| Formula | Symmetry | Case | Theory | Remark | Result |
|---|---|---|---|---|---|
| Al3Ca3O14SbSi2 | P321, No. 150 | substitutional Se impurity at the O site (next to 1 Al and 1 Si), 1 in 42 | HSE06 hybrid DFT | - | lattice parameter a 8.105 Å; unit-cell parameter c 4.940 Å; average distance from the impurity site to the 2 nearest atoms 2.306 Å; change in average atomic volume 3.020 % |
| delta′-NbN | P63/mmc | Al substituting for Nb, 1 in 18 | LDA (VWN) | - | DOS within ~0.4 eV of E_F 0.260 states/eV per atom |
| AuGa2SnSr | Imm2, No. 44 | (100) facet, 4.4 Å film | DFT-LDA | - | work function Φ 3.8 eV |
| CsI2KO12Ti2 | C2, No. 5 | - | DFT-LDA | doubtful: it includes the strain energy of another functional's geometry | ΔE_mix vs. P312 CsTiO6I and P312 KTiO6I 10.34 meV per atom |
| HgS2TeZn2 | Imm2, No. 44 | - | DFT (PBEsol) | without LO-TO splitting | highest-frequency Γ mode without LO–TO splitting 307 1/cm |
| Be2HgSe4Zn | Cm, No. 8 | (010) facet, 9.7 Å film | HISS+SOC | - | calculated energy band gap 2.9 eV |
| CuPt5 | C2/m, No. 12 | (100) facet, 17.4 Å film | DFT (PBEsol) | - | DOS within ~0.2 eV of E_F 1.238 states/eV per atom |
| N6Ti5Zr | P4/mmm, No. 123 | neutral vacant N site (site 2 of 4), 48-atom cell | r2SCAN+SOC | - | DOS within ~0.4 eV of E_F 0.423 states/eV per atom |
| Bi2O6S | C2/c, No. 15 | (001) facet, 3.9 Å film | HSE06 hybrid DFT | - | surface energy 0.2 J/m² |
| cubic BaO3Zr | - | substitutional Hf impurity at the Ba site, 1 in 8 | rev-vdW-DF2 | doubtful: the moment doesn't fit the electron count, so bands are partly filled on this k-mesh | total spin moment m_s of the cell 1.046 Bohr magnetons; largest atomic spin magnetic moment 0.457 Bohr magnetons |
| D022 Al3V | - | substitutional Pd impurity at the Al site (site 1 of 2), 1 in 27 | r2SCAN meta-GGA | - | DOS within ~0.4 eV of E_F 0.431 states/eV per atom |
| Fe2MnNi3 | C2/m, No. 12 | (100) facet, 3.7 Å film | DFT-LDA | doubtful: it includes the strain energy of another functional's geometry | surface energy 3.0 J/m² |